At the HSE06+D3 level, an atomically thin sheet of Ca2In2S5 (two layers, parallel, S over a deeper S) shows an IP of 6.24 eV.
According to N12, tetragonal GeHfN2O in No. 107 has a calculated band-gap energy of 0.17 eV.
At the DFT (LDA) level, VFeNiPt in P4/mmm (1 + 1 superlattice) (remark: doubtful) shows a magnetic moment of 0.21 μB/atom.
At the DFT (r2SCAN) level, trigonal CNbTi in No. 164 (4 + 4 superlattice) shows a calculated band-gap energy of 0.00 eV.
At the PET-OMat-S (machine-learned potential) level, tetragonal Ag2GeTe4Zn in No. 82 shows an elastic stiffness constant C44 of 20.75 GPa, a Poisson's ratio νH in the Hill approximation of 0.332, a speed of sound (longitudinal, polycrystalline) of 3.250 km/s, a transverse elastic wave velocity in the polycrystal of 1.630 km/s and a Debye characteristic temperature from elastic data of 172.4 K.
At the HSE06+D3(BJ) level, monoclinic S2Se2SnTi in No. 8 (1 + 1 superlattice) shows a calculated band-gap energy of 0.00 eV.
At the DFT (LDA) level, Ca2LaGeN in P4/mmm shows a density of electronic states g(E) within roughly 0.4 eV on either side of the Fermi level of 0.098 states/eV per atom.
At the DFT (LDA) level, tetragonal Al4Co2Mn in No. 123 (remark: not the ground state; doubtful: it includes the strain energy of another functional's geometry) shows an E_form of -0.44 eV atom⁻¹.
At the hybrid DFT (HSE06) level, orthorhombic Ir5Ti6W in No. 65 shows a density of electronic states g(E) within roughly 0.4 eV on either side of the Fermi level of 0.545 states/eV per atom.
According to r2SCAN+D3(BJ), tetragonal GeSSe in No. 115 (2 + 2 superlattice) has a volume of 23.8 A^3/atom.
According to DFT (PBEsol), Sc3ZnN in Pm-3m has a density of electronic states g(E) within roughly 0.4 eV on either side of the Fermi level of 0.892 states/eV per atom, an isotropic shear modulus μ (Hill approximation) of 81.95 GPa, a Hill Young's modulus EH of 198.2 GPa, an elastic stiffness constant C11 of 221.2 GPa, an elastic stiffness constant C12 of 59.67 GPa and an elastic stiffness constant C44 of 82.74 GPa.
According to GW (G0W0 from HSE06), LaYAl2O6 in P4/mmm (2 + 2 superlattice) (remark: doubtful: the result may have an error that comes from the set-up or the analysis) has an energy at which optical absorption first reaches 10 per micrometre of 6.714 eV, an index of refraction n for 193 nm light of 2.529 and an imaginary refractive index (193 nm) of 0.028.
According to DFT (r2SCAN), VCrGaC in P-3m1 has an E_form of -0.32 eV atom⁻¹.
According to DFT (r2SCAN), orthorhombic AlB2CuNi in No. 65 (1 + 1 superlattice) has a volume of 9.8 A^3/atom.
At the WC level, A15 Nb3Sn shows a calculated band-gap energy of 0.00 eV. In experiments on Nb3Sn (Pm-3n), the band gap is 0 eV (A15, a metal, no gap).
According to DFT (PBEsol), V2Fe in I4/mmm has a volume of 11.8 A^3/atom.